{"formula": "BCu₃K₄O₅", "sg": "Pmmn, orthorhombic", "xc": "r2SCAN+U", "calculated density [g/cc]": 3.08, "energy above the convex hull of competing phases [meV/atom]": 46}
{"formula": "Al₂C₃N₆", "sg": "R-3c, rhombohedral", "xc": "r²SCAN", "calculated density [g/cc]": 2.47, "energy above the convex hull of competing phases [meV/atom]": 70, "E_coh [eV/atom]": 5.87}
{"formula": "O₂Sc₂Te", "sg": "C2/c, monoclinic", "xc": "r²SCAN", "calculated density [g/cc]": 4.87, "E_coh [eV/atom]": 6.24}
{"formula": "Be₃O₈V₂", "sg": "R3, rhombohedral", "xc": "r²SCAN", "calculated density [g/cc]": 3.08, "E_coh [eV/atom]": 6.02}
{"formula": "B₄MgN₂Sc₃", "sg": "R-3m, rhombohedral", "xc": "r²SCAN", "calculated density [g/cc]": 3.66, "energy above the convex hull of competing phases [meV/atom]": 58, "E_coh [eV/atom]": 5.97, "electronic DOS g(EF) [per eV per atom]": 0.16}
{"formula": "ReRuW", "sg": "Cmcm, orthorhombic", "xc": "r²SCAN", "calculated density [g/cc]": 17.64, "E_coh [eV/atom]": 7.20, "electronic DOS g(EF) [per eV per atom]": 0.757}
{"formula": "Ag₂CuTi₆", "sg": "I4/mmm, tetragonal", "xc": "r²SCAN", "calculated density [g/cc]": 6.35, "energy above the convex hull of competing phases [meV/atom]": 0, "E_coh [eV/atom]": 4.25, "electronic DOS g(EF) [per eV per atom]": 0.53}
{"formula": "Pb3In2S6", "sg": "C2/m", "xc": "r²SCAN", "calculated density [g/cc]": 6.23, "energy above the convex hull of competing phases [meV/atom]": 74, "E_coh [eV/atom]": 3.46}
{"formula": "Al₅SiZr₂", "sg": "C2/m, monoclinic", "xc": "r²SCAN", "calculated density [g/cc]": 4.21, "energy above the convex hull of competing phases [meV/atom]": 6, "E_coh [eV/atom]": 4.77, "electronic DOS g(EF) [per eV per atom]": 0.19}
{"formula": "CaCoGe", "sg": "P4/nmm, tetragonal", "xc": "r²SCAN", "calculated density [g/cc]": 4.98, "energy above the convex hull of competing phases [meV/atom]": 73, "E_coh [eV/atom]": 3.99, "electronic DOS g(EF) [per eV per atom]": 0.46}
{"formula": "Ag2MgAl2Se5", "sg": "P21", "xc": "r2SCAN+rVV10", "calculated density [g/cc]": 4.61, "energy above the convex hull of competing phases [meV/atom]": 27, "E_coh [eV/atom]": 3.75}
{"formula": "O₄Ti₃", "sg": "Cmc2₁, orthorhombic", "xc": "r2SCAN+U", "calculated density [g/cc]": 4.77, "energy above the convex hull of competing phases [meV/atom]": 7}